DFT results

1. WReS2Te2 (Cm), at 2 gigapascals: HISS calculated band gap 0.00 eV